First-principles data

- the reaction Ru(OH)* → RuO* + H* on Ru(10-11): optB88-vdW//rev-vdW-DF2 (remark: this method puts whole depositions too far uphill) reaction energy at infinite separation of the adsorbed species -0.07 eV
- surface reaction SiF4_ads → SiF3_ads + F_ads on Mo(321) with 16.2 × 10¹⁴ cm⁻² of preadsorbed Si, slab cell with a surface area of 1.11 nm²: RPBE//rev-vdW-DF2 (remark: not checked against measurements; the surface itself rearranges) reaction energy at infinite separation of the adsorbed species -0.05 eV